Calculated properties

bilayer of H-WSeTe (Se-W-Te from the bottom) on H-WSeTe (Te-W-Se from the bottom) sliding from AbA BcB to AbA CaC stacking, stacking sequence read from the bottom up, capital letters denote anions | LDA (remark: not checked against measurements) | lattice constant (fixed at the lone layer's): 3.363 Å | change in the electrostatic potential step (vacuum above minus below): 184.3 mV | switchable 2D polarization (half the magnitude of the change in the vertical dipole per area): 0.816 pC/m | sliding barrier: 22.44 meV per unit cell | sliding barrier per area: 2.291 meV/Å² | peak interlayer shear stress: 604 MPa
NbSi2 (space group P6222), Sb in solid solution, Δμi ≤ 0 and vacancy E_f ≥ 0 as the only bounds on the rich limits, no limits from other compounds | optB86b-vdW on r2SCAN geometries (remark: the same calculation in r2SCAN missed its lab check) | equilibrium activation energy of diffusion by Si vacancies, from its most stable site (Nb-rich): 2.10 eV | equilibrium activation energy of diffusion by Si vacancies, from its most stable site (Si-rich): 2.90 eV
amorphous InGaZnO_x (In/Ga/Zn molar ratio 2/1/3), Zn atom (bonded to 4 O; 3.67 Å from the defect) at an O vacancy with one H 3.7 Å away (charge +1; as H on metal; the missing O was bonded to 3 In and 2 Zn; the metals nearest to the vacant site are Zn at 2.2 Å, In at 2.2 Å, In at 2.3 Å, In at 2.5 Å and Zn at 2.5 Å) | HSE06 on r2SCAN geometries (remark: such values missed their lab check; a learned potential made the glass) | quadrupole coupling C_Q of ⁶⁷Zn: 26.1 MHz
SiCl3N(CH3)2* → SiCl2N(CH3)2* + Cl* on the Mo/Si-terminated (110) surface of tetragonal MoSi2 | RPBE//rev-vdW-DF2 (remark: not checked against measurements) | reaction energy (each species adsorbed separately): -0.94 eV
Mo(CH3NCH2)* → Mo* + CH3NCH2* step on silicon-terminated Mo5Si3(110) | rev-vdW-DF2 (remark: this method puts whole depositions too far uphill) | reaction energy (each species adsorbed separately): 0.02 eV
an extra Co atom in amorphous Y2Si2O7, mean over cells' lowest sites | r2SCAN (remark: not checked against measurements; a learned potential made the glass) | transition level above valence band (+3/+2): 0.41 eV | transition level above valence band (+2/+1): 2.72 eV | transition level above valence band (+1/-1): 3.52 eV
bare In0.5Ga0.5As(110), C atom (bonded to 3 H and C) of intact adsorbed EtSH, coverage 0.69 per nm² | r2SCAN on r2SCAN+rVV10 geometries (remark: the alloy is an ordered stand-in) | Bader charge of C (ground state): 0.05 e | Bader charge of C (with the core hole, counting its charge): -1.09 e | adsorbate's gain of Bader electrons with the core hole (which overstates the charge transfer): 0.19
free-standing (001) slab of polar orthorhombic (Pca21) ZrO2 with 6 cation layers, polar direction c, 27 Å² surface cell with 1 H⁺ attached to the negative face and 1 Cl⁻ to the positive face | one-shot HSE06 on r2SCAN+rVV10 orbitals and geometries (remark: not checked against measurements; rough, as the bare film leaves this phase) | energy change from the bare film (per pair of charges put on the faces, taking up HCl, negative if favorable): -0.749 eV
Sb2Te3, PKA on the Te sublattice, tetradymite structure, 3-fold coordinated by Sb, 140-atom supercell at 0 K, r2SCAN+rVV10 lattice constants, recoil ~3° from [11-20] and 42° from a bond direction, impact parameter 0.2 Å with the Te atom 4.3 Å ahead, single trajectory at 8.29 eV recoil energy | r2SCAN molecular dynamics | distance of the struck atom from its site (at 8.04 fs): 0.28 Å | distance of the struck atom from its site (at 11.25 fs): 0.40 Å | distance of the struck atom from its site (at 17.78 fs): 0.62 Å | distance of the struck atom from its site (at 24.56 fs): 0.84 Å | distance of the struck atom from its site (at 35.59 fs): 1.17 Å | distance of the struck atom from its site (at 52.42 fs): 1.60 Å
monoclinic Ga2O3, complex of substitutional S on the O site and an O-site vacancy, O sites with 3 Ga ligands, mean bond length 1.91 Å, and 4 Ga ligands, mean bond length 2.01 Å, net spin moment 1 μB when the charge is +3 and 0 μB when it is +2 | HSE06 (remark: one charge is never the lowest (negative U); the same atoms are lower as another defect; the pair isn't bound at some charges; from an extrapolated curve; such barriers missed their lab check, and real ones can be far lower) | classical capture barrier from the configuration-coordinate curves (electron capture at charge +3): 0.88 eV
gas-phase reaction IrF6 + PH3 → Ir(PH2)F5 + HF | ωB97X-D3(BJ) | Ir-F distance (reacting bond in the first reactant): 1.83 Å | Ir-F Mayer bond order (reacting bond in the first reactant): 0.96 | Hirshfeld charge on the Ir in the first reactant: 0.87 e | H-P distance (reacting bond in the second reactant): 1.42 Å | H-P Mayer bond order (reacting bond in the second reactant): 0.98
α-cristobalite SiO2(101) surface with 4.9 single silanol groups per nm², band of the rock of CH3 bonded to C (mixed with the skeletal bend at O bonded to two Al and C; skeletal bend at Al bonded to C and three O; the 5th highest in wavenumber of 5 such; 3 modes per cell) at the reacting site after the step O-SiMe3* + [AlMe2(OiPr)]2 → O-Al2Me3(OiPr)2* + SiMe4 (earlier: SiMe3(NMe2) binds at O-H and loses NMe2 as HNMe2), in-plane cell area of 1.6 nm² | r2SCAN+rVV10 (remark: such values missed their lab check in r2SCAN+rVV10; the product may have lower forms; less sure, as it couples to atoms that were held) | harmonic wavenumber (intensity-weighted mean): 433 cm-1 | harmonic wavenumber with D in place of H: 383 cm-1
a Ga vacancy near the interface of SiO2 on the polar faces of GaN, 1.2 Å into the GaN from interface 2, the N face, (000-1), of GaN against SiO2, at a site bonded to 4 N | TASK (remark: one site in one model; a metastable level in HSE06; the defect moves or rebonds away from this site; not converged with the cell's size; an unsure charge correction; the same calculation in HSE06 missed its lab check) | transition level above valence band of GaN (-2/-3): 1.55 eV
near-interface Ga dangling bond with three N back-bonds at Al2O3/Al0.25Ga0.75N(0001), 0.9 Å into the Al0.25Ga0.75N from interface 1, the Ga face, (0001), of Al0.25Ga0.75N against Al2O3, total charge 0, reaction: among the atoms of Ga-F + H2O, a step that breaks Ga-F, O-Al, Al-F and O-H and forms O-H, Al-O and Al-F | RPBE + transition-state theory with a kT/h prefactor (remark: one path at one site in one model; a more direct path may be much lower; not checked against measurements) | log10 of the zero-point-corrected reverse rate per second (at 125 °C): -0.1 | log10 of the zero-point-corrected reverse rate per second (at 400 °C): 5.5
bulk GaSb (F-43m) in which 1.56% of the gallium sites are occupied by zinc (impurity density 2.7×10²⁰ cm⁻³), neutral dopants in a periodic supercell, lattice constants fixed at the undoped r2SCAN+rVV10 values, without SOC | r2SCAN (remark: not checked against measurements) | Fermi level below the valence band edge: 0.162 eV | Fermi level below the conduction band edge: 0.661 eV
tausonite (SrTiO3), substitutional Rh on the Ti site | HSE06 | distance from the Rh atom to its nearest neighbour, O (charge -1): 2.00 Å | displacement of the Rh atom from the lattice site (charge -1): 0.00 Å
gaseous BCl2(SMe), name: dichloro(methanethiolato)borane | binary-encounter-Bethe (BEB) theory on G0W0 levels//ωB97X-D3(BJ) (remark: not checked against measurements) | total electron-impact ionization cross section at 100 eV: 14.6 Å² | total electron-impact ionization cross section at 200 eV: 11.2 Å² | total electron-impact ionization cross section at 500 eV: 6.36 Å² | total electron-impact ionization cross section at 1000 eV: 3.81 Å²
calcium-doped HfO2 in the polar Pca2_1 phase, Ca on 6.25% of cation sites with compensating V_O on 3.12% of O sites, (111) film, -2% biaxial strain, Hf30Ca2O62 SQS cell, homogeneous polarization switching via Pbcm with O crossing the cation planes | HSE06 on r2SCAN+rVV10 geometries | theoretical band gap (at the transition state): 5.0 eV
dissociation of adsorbed Al(CH3)ClF into adsorbed Al(CH3)Cl and F on the Al/Ru-terminated RuAl(110) surface | RPBE//rev-vdW-DF2 (remark: no saddle was found on the path; the top lies below the separated reactants or products) | energy of the proposed path's top above the adsorbed reactant: 0.58 eV | energy of the proposed path's top relative to the gas-phase reactant: -0.43 eV
hexafluoroacetylacetone (enol) adsorbed on Si(100)-(2×1), with one F on each dimer atom, molecular adsorption, coverage 0.85 nm⁻² | r2SCAN+rVV10 (remark: at best metastable, as a reacted form is lower in r2SCAN+rVV10) | net Bader charge on the adsorbate: -0.01 e | vacuum level shift on adsorption: -0.35 eV
rhombohedral BaTiO3 (space group R3m), Sb on Ti's site | r2SCAN | unpaired electrons (charge +1): 0.0 | unpaired electrons (charge 0): 1
amorphous Ga-Zn oxide (Ga:Zn = 1:2), O atom (neighbours Ga at 1.83 Å (which has 5 O), Zn at 1.92 Å (4 O), Zn at 1.93 Å (3 O); 2.93 Å from the defect) at an O vacancy (charge 0; the missing O was bonded to 1 Ga and 3 Zn; nearest metals Zn at 1.4 Å, Zn at 1.8 Å, Zn at 1.8 Å, Ga at 3.2 Å and Zn at 3.2 Å) | LAK ΔSCF on r2SCAN geometries (remark: not checked against measurements; a learned potential made the glass; includes a lasting rearrangement of the glass) | core-level O 1s binding-energy shift (relative to its element's mean in the defect-free film): 0.01 eV
amorphous HfO2 on amorphous In3GaZn2O8, O atom (bonded to 3 Hf at 2.13 to 2.23 Å; 2.4 Å from the defect's centre; 2.5 Å into the amorphous HfO2 from the interface) at an O vacancy (charge 0; 0.4 Å into the amorphous HfO2 from the interface) in a stack | HSE06 ΔSCF (remark: atoms' shifts narrowly missed their lab check; one small model of the interface) | core-level O 1s binding-energy shift (relative to the mean line inside the amorphous HfO2 without the defect): -0.09 eV
indium zinc oxide (amorphous, 1 In per 2 Zn), Zn atom (bonded to 4 O at 1.92 to 2.11 Å), defect-free quenched configuration #5 | HSE06 on r2SCAN geometries (remark: such values missed their lab check; a learned potential made the glass) | quadrupole coupling C_Q of ⁶⁷Zn: 25.1 MHz